{"formula": "beta-Ga2O3", "case": "missing gallium atom, charge -2, spin 1/2, on the Ga site with 4 O at a mean 1.84 Å, about Cs symmetry, nucleus: Ga with 6 O at 1.91 to 2.11 Å, 1.98 Å from the atom with the most spin, mean of 2 alike", "xc": "HSE06", "remark": "the state is in doubt", "quadrupole coupling eQVzz/h of ⁶⁹Ga [MHz]": 11.7, "field-gradient asymmetry η": 0.38, "net spin on the atom (in its Voronoi cell) [electrons]": -0.007, "net s spin on the atom (in its PAW sphere) [electrons]": -0.005, "net p spin on the atom (in its PAW sphere) [electrons]": -0.008, "net d spin on the atom (in its PAW sphere) [electrons]": 0.001}
{"formula": "hexagonal GaN", "case": "missing gallium atom neighboring germanium incorporated on the gallium sublattice, charge +1, spin 3/2, about C1 symmetry, nucleus: Ga with 4 N at 1.93 to 1.94 Å, 1.93 Å from the atom with the most spin", "xc": "r²SCAN on HSE06 geometries", "remark": "the ground state is unsure", "quadrupole coupling eQVzz/h of ⁶⁹Ga [MHz]": 9.54, "net spin on the atom (in its Voronoi cell) [electrons]": -0.005}
{"formula": "ZnGaInO4", "sg": "P2/m, #10", "case": "fluorine interstitial defect neighboring silicon incorporated on the gallium sublattice, Ga and Zn ordered in rows, charge +1, spin 1/2, about C1 symmetry, nucleus: Ga with 4 O at 1.82 to 1.86 Å, 1.82 Å from the atom with the most spin", "xc": "DD-PBE0 on HSE06 geometries", "remark": "a lower, rearranged state exists", "quadrupole coupling eQVzz/h of ⁶⁹Ga [MHz]": -16.7, "net spin on the atom (in its Voronoi cell) [electrons]": -0.009}